DFT results

r2SCAN ΔSCF gives an O atom (neighbours Ga at 1.81 Å (which has 4 O), Ga at 1.83 Å (4 O), Ga at 2.04 Å (4 O); 2.42 Å from the defect) at an O vacancy holding two H (charge 0; as two H on metals; the missing O was bonded to 1 In and 2 Ga; nearest metals Ga at 2.0 Å, Ga at 2.2 Å, In at 2.3 Å, Ga at 2.8 Å and Ga at 3.5 Å) in amorphous indium gallium oxide with an atomic In:Ga ratio of 1:2 (remark: not checked against measurements; a learned potential made the glass) a core-level O 1s binding-energy shift (relative to its element's mean in the defect-free film) of 0.06 eV.
r2SCAN+rVV10 gives one CO2 molecule in Si₃₀B₈O₇₂ model of borosilicate glass with four B for every 15 Si (at one cell's bottleneck, in a ring of 7 Si, 3 B and 10 O atoms, centred 2.44 Å from the nearest atom of the undisturbed glass, closest contact C to O 2.69 Å, at the transition state) (remark: the glass is a bond-switching model) a harmonic wavenumber of the guest with the glass held still (7th highest mode) of 120 cm-1 and a harmonic wavenumber of the guest with the glass held still (8th highest mode) of 110 cm-1.
RPBE on rescaled r2SCAN geometries predicts that (001) cleavage with Ru replacing Mo atoms at the fracture plane in tetragonal moly disilicide (I4/mmm) (C11b, Ru areal density 2.44 atoms/nm², i.e. 1 per 4 primitive cells of the cleavage plane, no net charge, cleavage between layers separated by 1.33 Å, symmetric Si termination) (remark: not checked against measurements) has a change in the relaxed work of separation per Ru atom (its segregation energy from the crystal to the new surface, negative if it embrittles) of -0.75 eV, a relative change in the relaxed work of separation (from the pure crystal's) of -6.6 % and a relaxed work of separation (both faces together) of 4.06 J/m².
RPBE//r2SCAN+rVV10 gives the reaction SiF4(g) → SiF3* + F* (dissociative adsorption; SiF3 goes to the Si atom and F to the C atom) at an atom of a step's edge and the lower terrace's nearest (bare Si and bare C) on H-precovered 4H-SiC(0001̄) surface with bilayer steps, bare only where the reaction needs open sites (A = 2.62 nm² per surface cell) (remark: r2SCAN+rVV10 missed its lab check on barriers; a barrierless path may exist; a lower path may exist) an activation barrier (from the adsorbed state) of 1.16 eV, a transition-state energy (relative to the separated reactants) of 1.27 eV, a reverse barrier of 1.23 eV and an overall barrier (largest rise from any state to a later one) of 1.27 eV.
rev-vdW-DF2 gives the band of the O-H stretch of hydrogen-bonded OH bonded to Si (the 3rd highest in wavenumber of 3 such; one mode per cell) at the reacting site after the step O-H* + Si(nPr)(OMe)3 → O-Si(OMe)3* + C3H8 on (101) surface of α-cristobalite SiO₂ with 4.9 Q³ silanols/nm² (in-plane cell area of 1.6 nm²) (remark: such values missed their lab check in r2SCAN+rVV10; the product may have lower forms) a harmonic wavenumber of 3202 cm-1.
RPBE-D3(0) on r2SCAN+rVV10 geometries gives one O₂ molecule on free-standing nanoporous graphene (one C6 ring removed, 6 edge atoms each passivated by one H) (noncovalently adsorbed) a net spin moment of 1.99 μB.
RPBE on rescaled rev-vdW-DF2 geometries predicts that atomic O on the Al/Ru-terminated RuAl(110) surface (1.3 O atoms/nm², most stable site) (remark: the same calculation in rev-vdW-DF2 missed its lab check on pure metals) has an adsorption energy (O taken from gaseous H2O minus H2, negative if exothermic) of -0.41 eV.
DD-RSH-CAM predicts that interstitial B in zinc-blende GaP (F-43m) has a distance from the B atom to its nearest neighbour, P (charge +3) of 1.93 Å, a distance from the B atom to its nearest neighbour, P (charge +1) of 1.86 Å and a distance from the B atom to its nearest neighbour, P (charge -1) of 1.90 Å.